Simulation summary

According to r²SCAN+rVV10 shifted to the HSE06 gap, CaTlPS4 in P21/m, no. 11 has a calculated onset above band gap of 0.59 eV and an efficiency of an ideal solar cell 0.5 μm thick by direct absorption of 1.2 %.
According to r²SCAN+rVV10 shifted to the HSE06 gap, Ba3NS in C2/c, no. 15 has a calculated onset above band gap of 0.19 eV, an onset of direct absorption at 10 per μm of 1.28 eV, a direct absorption at 589 nm of 19 per μm and an efficiency of an ideal solar cell 0.5 μm thick by direct absorption of 1.8 %.
According to r²SCAN+U shifted to the HSE06 gap, Cr2CeTlO8 in C2/m, no. 12 has a calculated onset above band gap of 2.58 eV, an onset of direct absorption at 10 per μm of 4.66 eV, a direct absorption at 589 nm of 0.20 per μm and an efficiency of an ideal solar cell 0.5 μm thick by direct absorption of 2.4 %.
At the r²SCAN shifted to the HSE06 gap level, PtFeSrO6 in P312, no. 149 shows a calculated onset above band gap of 0.05 eV, an onset of direct absorption at 10 per μm of 0.88 eV, a direct absorption at 589 nm of 35 per μm and an efficiency of an ideal solar cell 0.5 μm thick by direct absorption of 24.4 %.
According to r²SCAN+U+rVV10 shifted to the HSE06 gap, Tl2NiI2Cl2 in Fmmm has a calculated onset above band gap of 0.42 eV, a direct absorption at 589 nm of 1.1 per μm and an efficiency of an ideal solar cell 0.5 μm thick by direct absorption of 17.3 %.
At the r²SCAN+U shifted to the HSE06 gap level, V3O7 in P21 shows a calculated onset above band gap of 0.13 eV and a direct absorption at 589 nm of 8.3 per μm.
At the r²SCAN+U+rVV10 shifted to the HSE06 gap level, AuMnBr4 in P-1, no. 2 shows a calculated onset above band gap of 0.07 eV, an onset of direct absorption at 10 per μm of 1.24 eV, a direct absorption at 589 nm of 24 per μm and an efficiency of an ideal solar cell 0.5 μm thick by direct absorption of 30.1 %.
According to r²SCAN+rVV10 shifted to the HSE06 gap, NpCl2F5 in P-1, no. 2 has a calculated onset above band gap of 0.87 eV, an onset of direct absorption at 10 per μm of 3.53 eV, a direct absorption at 589 nm of 0.45 per μm and an efficiency of an ideal solar cell 0.5 μm thick by direct absorption of 12.4 %.
According to r²SCAN+U shifted to the HSE06 gap, Pt3NiO6 in Cmmm, no. 65 has a calculated onset above band gap of 0.15 eV and a direct absorption at 589 nm of 5.4 per μm.
According to r²SCAN+U shifted to the HSE06 gap, Fe2Co2Li3O8 in P-1, no. 2 has a calculated onset above band gap of 0.11 eV, an onset of direct absorption at 10 per μm of 2.90 eV, a direct absorption at 589 nm of 0.00 per μm and an efficiency of an ideal solar cell 0.5 μm thick by direct absorption of 10.0 %.
At the r²SCAN+rVV10 shifted to the HSE06 gap level, TcHg2Br8 in C2/m, no. 12 shows a calculated onset above band gap of 0.06 eV.
At the r²SCAN+U+rVV10 shifted to the HSE06 gap level, V2NaK3Cl9 in C2/m, no. 12 shows a calculated onset above band gap of 0.00 eV, an onset of direct absorption at 10 per μm of 0.58 eV, a direct absorption at 589 nm of 0.00 per μm and an efficiency of an ideal solar cell 0.5 μm thick by direct absorption of 5.4 %.
According to r²SCAN shifted to the HSE06 gap, MnYSrS4 in P-1, no. 2 has a calculated onset above band gap of 0.12 eV, an onset of direct absorption at 10 per μm of 1.89 eV, a direct absorption at 589 nm of 9.2 per μm and an efficiency of an ideal solar cell 0.5 μm thick by direct absorption of 27.0 %.
At the r²SCAN+rVV10 shifted to the HSE06 gap level, PdCs2At2Cl4 in I4/mmm, no. 139 shows a calculated onset above band gap of 0.29 eV and a direct absorption at 589 nm of 43 per μm.
According to r²SCAN+rVV10 shifted to the HSE06 gap, C14H16O3 in P21/m, no. 11 has a calculated onset above band gap of 0.08 eV and an efficiency of an ideal solar cell 0.5 μm thick by direct absorption of 4.8 %.
At the r²SCAN+rVV10 shifted to the HSE06 gap level, Cs8I3Br4 in C2/m, no. 12 shows a calculated onset above band gap of 0.20 eV, an onset of direct absorption at 10 per μm of 0.81 eV, a direct absorption at 589 nm of 3.5 per μm and an efficiency of an ideal solar cell 0.5 μm thick by direct absorption of 9.4 %.
At the r²SCAN+U shifted to the HSE06 gap level, V2TiK3O8 in C2/m, no. 12 shows a calculated onset above band gap of 0.35 eV, an onset of direct absorption at 10 per μm of 2.10 eV, a direct absorption at 589 nm of 12 per μm and an efficiency of an ideal solar cell 0.5 μm thick by direct absorption of 20.8 %.
At the r²SCAN+rVV10 shifted to the HSE06 gap level, Rb8Br4Cl3 in C2/m, no. 12 shows a calculated onset above band gap of 0.22 eV, an onset of direct absorption at 10 per μm of 1.01 eV, a direct absorption at 589 nm of 9.8 per μm and an efficiency of an ideal solar cell 0.5 μm thick by direct absorption of 11.4 %.
At the r²SCAN shifted to the HSE06 gap level, Sr2ErNpN4 in P2/m (remark: 4f levels left out) shows a calculated onset above band gap of 0.10 eV, an onset of direct absorption at 10 per μm of 2.66 eV, a direct absorption at 589 nm of 4.6 per μm and an efficiency of an ideal solar cell 0.5 μm thick by direct absorption of 27.5 %.
At the r²SCAN+rVV10 shifted to the HSE06 gap level, PuCuAg2Cl8 in P-1, no. 2 shows a calculated onset above band gap of 0.08 eV and a direct absorption at 589 nm of 26 per μm.
At the r²SCAN shifted to the HSE06 gap level, BiCeLi2S4 in P2/m, no. 10 shows a calculated onset above band gap of 0.46 eV and an efficiency of an ideal solar cell 0.5 μm thick by direct absorption of 3.7 %.
At the r²SCAN+rVV10 shifted to the HSE06 gap level, BiZnSr2N in P21/m, no. 11 shows a calculated onset above band gap of 0.22 eV and an onset of direct absorption at 10 per μm of 2.15 eV.
At the r²SCAN+rVV10 shifted to the HSE06 gap level, C17H12N2O in P-1, no. 2 shows a calculated onset above band gap of 0.12 eV.
According to r²SCAN+U shifted to the HSE06 gap, TiBa2O3F in P4/nmm, no. 129 has a calculated onset above band gap of 0.46 eV, an onset of direct absorption at 10 per μm of 5.37 eV, a direct absorption at 589 nm of 0.67 per μm and an efficiency of an ideal solar cell 0.5 μm thick by direct absorption of 15.9 %.
At the r²SCAN+rVV10 shifted to the HSE06 gap level, UCr2K2Te6 in C2/m, no. 12 shows a calculated onset above band gap of 0.54 eV, an onset of direct absorption at 10 per μm of 2.28 eV, a direct absorption at 589 nm of 9.2 per μm and an efficiency of an ideal solar cell 0.5 μm thick by direct absorption of 15.3 %.